Simulation summary

CO/(2×1)-O/Mo(110) with half a monolayer of threefold-site O, coverage 0.89 × 10¹⁴ cm⁻², molecular state
functional: vdW-DF2
shortest interfacial C-Mo bond, adsorbate C to substrate Mo: 2.10 Å

P42/nmc-phase HfO2 whose cation sites are 3.12% Y and whose anion sites are 1.56% F, unstressed, disorder represented by a single Hf31YO63F quasirandom cell
functional: HSE06 on r2SCAN+rVV10 geometries
remark: not checked against measurements
HOMO energy relative to the polar Pca2_1 phase, anion-aligned: -0.13 eV
CBM position referenced to the CBM of the polar Pca21 phase, using anion alignment: 0.09 eV

gaseous Pt(CH2)(CH3)(cod), cod: 1,5-cyclooctadiene
functional: ωB97M-V//ωB97X-D3(BJ)
2S + 1 of the lowest-energy spin state: 2

a shorted capacitor of polar (Pca21) ZrO2 (001) between Mo-ended MoN(0001) electrodes, 8 cation planes thick, NiAs-type MoN strained to fit the film, abrupt single-domain model, polarization counted from cubic fluorite, at the interface that the polarization points away from
functional: r2SCAN+rVV10
remark: not checked against measurements; the electrode is strained by up to 7.6%
d_int (last cation plane of the film to first plane of the electrode): 2.91 Å
first-layer buckling of the electrode: 0.04 Å
QTAIM charge per unit area on the closer half of the electrode: 3.37 e/nm²
⟨q_Bader⟩ of the film's outermost O atoms: -1.26 e
greatest out-of-plane protrusion of the film's O atoms past its interfacial cation layer: 1.37 Å

orthorhombic YF3 (Pnma, orthorhombic), Ge replacing Y (GeY)
functional: r2SCAN with HSE06 band edges
remark: the carriers may be the host's own; a charge may not be stable; this method missed its lab check
lowest stable charge state: -3 e

the product complex of the gas-phase protolysis CoCp(CO)2 + HI → CoI(CO)2 + CpH, singlet
functional: ωB97X-D3(BJ)
entropy with respect to the infinitely separated reactants (298 K, 1 bar): -162.1 J/(mol K)
q_Hirshfeld (first reactant fragment): 0.23 e

Si segregant at the Al-terminated Rh(111)/α-Al2O3(0001) coincidence interface, most stable interstitial site, 0.75 nm² per solute atom, 3:1 coincidence of surface unit cells, 30° in-plane rotation, strain in Al2O3 of -2.2% and -2.2%
functional: r2SCAN
remark: not checked against measurements; an idealized interface, with no sites tried inside the Al2O3; the cell's two interfaces act on each other across the thin layer; the host has moments that may be an artifact
solute binding energy relative to a substitutional site in bulk Rh, negative if bound: -0.15 eV

Ru (P63/mmc), free-standing 1.71 nm thick (0001) film, 8 atomic layers, with 7.9 F atoms/nm² adsorbed in an ordered layer on the top face, 300 K, current along [1-100]
functional: RPBE on rescaled r2SCAN geometries
remark: not checked against measurements
ballistic conductance per unit width: 30.3 G₀/nm
area-normalized ballistic conductance: 1.36 ×10¹⁵ S/m²
ratio of ballistic conductance per cross-sectional area to that of the bulk: 0.984
ratio of electrical conductivity to that of the bulk for a common constant relaxation time: 0.768
G_bal/G_bal,clean along the same crystal direction: 0.924

gaseous Ge(SMe)4⁻, doublet, anion of: tetrakis(methanethiolato)germane
functional: ωB97X-D3(BJ)
Hirshfeld charge on Ge: 0.14 e
least positive Hirshfeld charge on one methanethiolato ligand: -0.32 e
most positive Hirshfeld charge on one methanethiolato ligand: -0.26 e
Hirshfeld atomic spin population of germanium: 0.35
lowest Hirshfeld spin population on one methanethiolato ligand: 0.04
highest Hirshfeld spin population on one methanethiolato ligand: 0.28

TiCl4(ads) on freestanding ML-WS2, coverage 0.72 × 10¹⁴ cm⁻², molecular state
functional: ωB97M-V//r2SCAN+rVV10
remark: not checked against measurements
adsorption energy, defined as E(adsorbate/surface) − E(surface) − E(free adsorbate): -0.51 eV

gas-phase reaction MnCp(CO)2(PH3) → MnCp(CO)2 + PH3
functional: a collision-limit estimate on ωB97M(2)//PBE0-D3(BJ)
remark: not checked against measurements; far from the other functionals; a ground state's spin is unsure
log10 of the upper limit to the high-pressure-limit rate constant (s⁻¹) at 200 °C: -10.3
log10 of the upper limit to the high-pressure-limit rate constant (s⁻¹) at 300 °C: -5.2
log10 of the upper limit to the high-pressure-limit rate constant (s⁻¹) at 400 °C: -1.6

SiI* → I* + Si* on the Si-terminated (10-12) surface of TaSi2
functional: optB88-vdW//rev-vdW-DF2
remark: not checked against measurements; the surface itself rearranges
reaction energy with each species adsorbed separately: -0.37 eV

the gas-phase protolysis RuOF4 + HCl → RuOClF3 + HF
functional: transition-state theory with Eckart tunneling on ωB97M-V//ωB97X-D3(BJ)
remark: this method missed its lab check on rates; part of the path wasn't followed, so the barrier may be higher
log10 rate constant (cm3 molecule-1 s-1, 100 °C, high-P limit): -19.3
log10 rate constant (cm3 molecule-1 s-1, 200 °C, high-P limit): -18.0
log10 rate constant (cm3 molecule-1 s-1, 300 °C, high-P limit): -17.1
log10 rate constant (cm3 molecule-1 s-1, 400 °C, high-P limit): -16.4

Si(100)-(2×1) with two Cl atoms per dimer, one at each end, C atom (in C2HF3O2; bonded to 2 O and C, and to Si of the surface) of reacted CF3COOH (inserted into a surface Si-Si bond), adsorbed at an areal density of 0.85/nm²
functional: r2SCAN on r2SCAN+rVV10 geometries
remark: other products may be lower
net Bader charge of the carbon atom in the ground state: 0.53 e
Bader charge on core-ionised C, counting the hole's positive charge: -0.20 e
screening electrons gained by the adsorbate with the core hole (Bader count, which overstates charge transfer): 0.37

SiO2 on (001)-oriented Si (structure model 2), Si dangling bond (backed by three Si, a centre of the Pb family) near the interface, 1.1 Å into the Si from interface 1, total charge 0, reaction: Si• + H2 → Si-H + H
functional: r2SCAN
remark: one path at one site in one model; the released atom ends up bonded, not free; the same calculation in HSE06 missed its lab check
forward barrier height: 0.83 eV

wurtzite GaN (P63mc), Pb on Ga's site, in its lowest form at each charge
functional: r2SCAN
remark: not checked against measurements
P_min (q = 0), lowest principal value of the elastic dipole tensor P_ij (P > 0 for expansion): 16.7 eV
middle principal value of the elastic dipole tensor P_ij at q = 0 (positive = expands the crystal): 16.7 eV
highest principal component of the elastic dipole tensor, P_max (charge state 0, positive for expansion of the host): 18.2 eV